First-principles data

O-transfer step from adsorbed HCOOH to the Ir(211) surface, HCOOH* → CHOH* + O* by optB88-vdW//rev-vdW-DF2 (remark: the same calculation in rev-vdW-DF2 missed its lab check) → ETS − EIS, with the adsorbed reactant as initial state 0.65 eV, Ea,app (from the gas-phase reactant) -0.47 eV
gas-phase dissociation WF6(SMe2) → WF6 + Me2S by ωB97M-V//ωB97X-D3(BJ) (remark: not checked against measurements) → bond strength (BDE, 0 K) 0.15 eV
otherwise H-covered Si(001)-2×1, reaction Ge2H6(g) → GeH3* + GeH3* (dissociative adsorption; GeH3 goes to the Si atom and GeH3 to the Sn atom) at the two atoms of one dimer (bare Si and bare Sn), 2.36 nm² cell by r2SCAN+rVV10 → bond distance of the new Ge-Si bond in the product state 2.38 angstrom, bond distance of the new Ge-Sn bond in the product state 2.60 angstrom
quartz (O2Si) in No. 154, As(Si)-V(O) associate, M_tot = 1 μ_B at q = +2, M_tot = 0 μ_B at q = +1, metastable state at q = +2 by HISS (remark: such values missed their lab check) → Franck–Condon shift dFC in charge state +2, from the geometry of charge state +1 1.37 eV, S (q = +2, from the q = +1 geometry) 39, effective vibrational quantum ħΩ at charge +2 along the generalized coordinate Q between charge states +2 and +1 29 meV, Franck–Condon shift dFC in charge state +1, from the geometry of charge state +2 1.70 eV, S (q = +1, from the q = +2 geometry) 43, effective vibrational quantum ħΩ at charge +1 along the generalized coordinate Q between charge states +2 and +1 34 meV
dissociative ionization of gaseous Ti(GeH3)Cl3 to TiCl3⁺ + GeH3 + 2e⁻ by electron impact by r2SCAN-D4//ωB97X-D3(BJ) (remark: not checked against measurements) → 0 K thermochemical threshold energy 10.41 eV
elementary step MoO2Br2* → MoOBr2* + O* on Br-covered Mo(110) with 3.6 preadsorbed Br atoms per nm², periodic surface cell of 1.12 square nanometres by rev-vdW-DF2 (remark: this method missed its lab check on clean surfaces' barriers; the layer rearranges into a higher form than its reference, and a lower one may exist) → Ea,app (from the gas-phase reactant) -4.12 eV, ΔΔE_TS (covered − clean, each vs. gas phase) 0.96 eV
bare monoclinic ZrO2(-111), ordered monolayer of the carboxylic acid C5H10O2 (R-COOH → RCOO* + H*, R = butyl, H* on a surface anion), 2.25 molecules per nm², 1 per cell by BEEF-vdW on rev-vdW-DF2 geometries (remark: this kind of calculation missed its lab check; such changes were mostly too negative) → work function shift ΔΦ on coating (vacuum-level step, excluding band bending) -1.30 eV
AlPtY in No. 62, structure optimized with r2SCAN, axes chosen so that c > a > b by PBEsol + Boltzmann transport with a constant mean free path (remark: not checked against measurements) → transverse ordinary magnetoresistance Δρ/ρ0 (three-axis mean, B × mean free path = 100 T·nm) 2.2 %, transverse ordinary magnetoresistance Δρ/ρ0 (three-axis mean, B × mean free path = 1000 T·nm) 47 %, longitudinal Lorentz-force magnetoresistance Δρ/ρ0 (three-axis mean, B × mean free path = 100 T nm) 0.91 %, longitudinal Lorentz-force magnetoresistance Δρ/ρ0 (three-axis mean, B × mean free path = 1000 T nm) 15 %
low-density amorphous InGaZnO4 (4.75 g/cm³), Ga atom (bonded to 4 O; 3.19 Å from the defect) at an O vacancy holding one H (charge -1; as H on metal; the missing O was bonded to 2 In and 1 Zn; nearest metals Zn at 1.8 Å, In at 2.3 Å, In at 2.3 Å, Ga at 3.2 Å and Ga at 3.7 Å) by HSE06 on r2SCAN geometries (remark: such values missed their lab check; a learned potential made the glass; metals trap two of the electrons, and in HSE06 such forms are almost never as stable as charge +1) → C_Q(⁷¹Ga) -18.2 MHz
GeSi3 in P-4m2, As on Ge's site, an ordered alloy by DFT-HSE06 (remark: a further charge may be stable; this method missed its lab check) → most positive thermodynamically stable charge state 1 e, minimum stable charge state 0.00 e
dissociation of NHCl2 into NCl2 and H in the gas phase by B2GP-PLYP-D3(BJ)//ωB97X-D3(BJ) (remark: not checked against measurements) → bond strength (BDE, 0 K) 3.29 eV
reaction Ru(acac)2(CO)2* → Ru(CH3C(O)CHC(CH2)O)(acac)(CO)2* + H* on Ru(0001) precovered with 1.3 acac per nm², 1.59 nm² cell, acac: acetylacetonate by RPBE//rev-vdW-DF2 (remark: the barrier may be too high, as the path starts above the reactants' lowest state; any barrier to entering the layer is left out) → Ea,app (from the gas-phase reactant) 1.15 eV
gaseous C2H5Br, name: bromoethane by binary-encounter-Bethe (BEB) theory on Hartree-Fock orbitals with an ωB97M-V threshold (remark: not checked against measurements) → total electron-impact ionization cross section at 12 eV 0.606 Å², total electron-impact ionization cross section at 15 eV 1.74 Å², total electron-impact ionization cross section at 20 eV 3.99 Å², total electron-impact ionization cross section at 30 eV 7.04 Å², total electron-impact ionization cross section at 50 eV 9.40 Å², total electron-impact ionization cross section at 70 eV 9.75 Å²
aqueous hydrolysis of the germanium model compound GeH(GeH3)F-GeH3 at the Ge-Ge bond, associative pathway in pure water, 3 extra explicit H2O by r2SCAN-D4/SMD//B3LYP-D4 (remark: this method missed its lab check) → G_rel of the reactant complex (RC) at 25 °C, with the infinitely separated reactants set to zero 20.2 kJ mol⁻¹, relative Gibbs energy of intermediate 1 (adduct, 25 °C, separated reactants = 0) 16.7 kJ mol⁻¹, Gibbs free energy of TS2 (Ge–Ge cleavage and H transfer) relative to the separated reactants at 25 °C 130.2 kJ mol⁻¹, G(INT2) − G(separated reactants) at 25 °C (bond broken, new group on the center) 125.3 kJ mol⁻¹, Gibbs free energy of the product complex relative to the separated reactants at 25 °C 14.9 kJ mol⁻¹
O⁻ production by DEA to gas-phase TiOI2 with TiI2 as the neutral fragment by CCSD(T)//ωB97X-D3(BJ) (remark: not checked against measurements; some of this molecule's thresholds have a large triples correction) → 0 K thermochemical threshold energy 5.40 eV
a 4-layer stack of WSe2 in AbA BcB AbA BcB stacking, sites lettered from the bottom, anions in capitals by DFT (LDA) (remark: not checked against measurements) → VBM relative to the vacuum level above -5.113 eV, conduction band edge with respect to the vacuum level above the slab -4.089 eV
amorphous MoO3 with 4.1 OH/nm² (model of the native oxide on Mo), reaction Ru(acac)2(CO)2 → Ru(acac)2(CO)* + CO (Ru(acac)2(CO)2 = bis(acetylacetonato)dicarbonylruthenium), 1.46 nm² supercell, gas pressure 10 Pa by transition-state theory on HSE06-D3(BJ)//r2SCAN+rVV10 (remark: r2SCAN+rVV10 missed its lab check on sticking probabilities; an upper limit; from a constrained structure, not a true saddle; its electronic state is in doubt; one patch of a glass that a learned potential made; with estimated vibrations) → base-10 logarithm of the unimolecular rate constant from the adsorbed state in s⁻¹ at 250 °C -6.0
hexagonal GaN, Zn(i) defect, q = +2, defect density 1×10²⁰ cm⁻³, without phonon-carrier scattering by r2SCAN + T-matrix and Boltzmann transport (remark: this method missed its lab check on dopants that give free carriers; the defect's scattering is probably a little low) → κL (⊥ c, 300 K) 101 W m-1 K-1, lattice contribution to the thermal conductivity in the c direction at 300 K 96.5 W m-1 K-1
AlHCl2/Al3Sc(111) with mixed Al/Sc termination by RPBE//rev-vdW-DF2 (remark: the same calculation in rev-vdW-DF2 missed its lab check) → E_ads (negative if bound) -1.04 eV, formation energy referenced to solid Al and gas-phase HCl and H2 -2.66 eV
TaCl4(NH2)⁺ → Cl⁺ + TaCl3(NH2) in the gas phase by ωB97M-V//ωB97X-D3(BJ) (remark: not checked against measurements) → dissociation energy D_0 7.30 eV
4H-CSi, Ni(i) defect, 4H polytype, charge +2, spin 1, about C3v symmetry, nucleus: Si with 4 C at 1.87 to 1.93 Å, 3.78 Å from the atom with the most spin, mean of 3 alike by r2SCAN on HSE06 geometries → net spin within the atom's Voronoi cell 0.011 electrons
regular Si-O bond near the interface of SiO2 on the polar faces of 4H-SiC, 0.1 Å into the amorphous SiO2 from interface 1, the Si face, (0001), of 4H-SiC against SiO2, total charge 0, reaction: Si-O + H2 → Si-H + H-O by DFT-r2SCAN (remark: one path at one site in one model; the reactants have a lower arrangement; not checked against measurements) → energy of the reaction-path starting point relative to the neutral site and H2 at infinite separation 1.25 eV
monoclinic (P21/c) ZrO2 with Y on 12.5% and Ge on 6.25% of cation sites and compensating vacancies on 3.12% of O sites, zero stress, one Zr26Y4Ge2O62 special quasirandom structure (SQS) by r2SCAN+rVV10 → average Z*_Born(Y) 3.93 e, average Z*_Born(Zr) 5.18 e, average Z*_Born(Ge) 4.44 e, average Z*_Born(O) -2.57 e
amorphous In-Zn mixed oxide with a molar In-to-Zn ratio of 2:1, In atom (bonded to 4 O; to 5 O without the defect; 2.55 Å from the defect) at an O vacancy holding one H (charge +1; as H on metal; the missing O was bonded to 2 In and 2 Zn; nearest metals In at 2.1 Å, Zn at 2.2 Å, Zn at 2.6 Å, In at 2.6 Å and Zn at 3.3 Å) by LAK on r2SCAN geometries (remark: such values missed their lab check, which had only other elements; a learned potential made the glass) → C_Q(¹¹⁵In) 334 MHz
amorphous In-Ga-Zn oxide (In:Ga:Zn = 2:2:1), O atom (of a hydroxyl; neighbours In at 2.09 Å (which has 5 O), In at 2.28 Å (6 O); H at 0.977 Å; 0.98 Å from the defect) at interstitial H (charge +1; as a hydroxyl; nearest metals In at 2.4 Å, In at 2.6 Å, Ga at 2.7 Å, In at 3.1 Å and In at 3.3 Å) by LAK on r2SCAN geometries (remark: such values missed their lab check; a learned potential made the glass; includes a lasting rearrangement of the glass; the sign means little, as η is near 1) → ¹⁷O C_Q 5.48 MHz, asymmetry parameter η of the electric field gradient tensor 0.99
a-Ta2O5 with OH coverage of 4.7 nm⁻², Al atom (in C2H6Al; bonded to 2 C, and to 2 O of the surface) of the adsorbed product of the step O-H* + AlMe3 → O-AlMe2* + CH4, surface coverage 0.79 nm⁻² by PBEsol ΔSCF on r2SCAN+rVV10 geometries (remark: its lab check passed, but had no case like this; one small patch, and a learned potential made the glass; the surface is metastable, as it has a lower form; its calibration, in a metal, may not carry over; the product may have lower forms) → Al 2p3/2 binding energy (referenced to the vacuum level of the adsorbate-free surface, calibrated to one measured line) 77.08 eV
Zn/1H-MoS2 free-standing monolayer with two adjacent top-face S monovacancies (one Zn atom) by HSE06+rVV10 on r2SCAN+rVV10 geometries (remark: the same calculation in r2SCAN+rVV10 missed its lab check) → Eb at the lowest-energy site, relative to the free atom (positive = bound) 1.32 eV, energy at the penetration transition state, referenced to the free atom 2.48 eV, most favourable site energy, adatom on the perfect sheet taken as zero -1.11 eV, transition-state energy for passing through the sheet, relative to an adatom on the pristine sheet 2.69 eV
gaseous gallium trifluoride (GaF3), Ga atom (bonded to 3 F), gas phase, single molecule by RPBE ΔSCF on r2SCAN+rVV10 geometries (remark: its lab check passed, but lacked some of these elements; its calibration, in a metal, may not carry over) → binding energy Eb of the gallium 2p3/2 level with respect to the vacuum level on a scale anchored to one measured peak 1126.77 eV
the gas-phase dissociative electron attachment e⁻ + GeCl3(OSiMe3) → GeCl2(OSiMe3) + Cl⁻ by r2SCAN-D4//ωB97X-D3(BJ) (remark: not checked against measurements) → 0 K thermochemical threshold energy 0.24 eV
silicon-rich hydrogenated amorphous silicon nitride (SiN:H) with 13% H (modelled as Si52N56H16), reaction Si-N + H2 → Si-H + H-N of one molecule with one Si-N bond, at one 1.71 Å bond picked as typical, with the attacked Si bonded to 4 N, and the leaving N to 3 Si at angles of 105° and 117° to the bond, before the molecule comes by r2SCAN+rVV10 (remark: the glass is a bond-switching model) → Bader charge on Si at the site of attack 3.08 e, partial charge (Bader) on the leaving N -2.31 e
amorphous phase of In-Ga-Zn-O with 1:3:2 cation stoichiometry, O atom (bonded to 3 In and 1 Zn; 3.16 Å from the defect) at an O vacancy (charge 0; the missing O was bonded to 1 In, 1 Ga and 1 Zn; nearest metals Ga at 1.4 Å, Zn at 1.6 Å, In at 2.4 Å, Ga at 3.1 Å and In at 3.4 Å) by HSE06 on r2SCAN geometries (remark: such values missed their lab check; a learned potential made the glass) → ¹⁷O C_Q 2.87 MHz
beta-N4Si3, B(N) defect, at the 2c position, 3 × Si at ⟨d⟩ = 1.73 Å by DD-RSH-CAM → nearest-neighbour B–Si distance, charge state -1 1.86 angstrom, off-center distance of the B dopant, charge state -1 0.01 angstrom, nearest-neighbour B–Si distance, charge state -2 1.80 angstrom, off-center distance of the B dopant, charge state -2 0.02 angstrom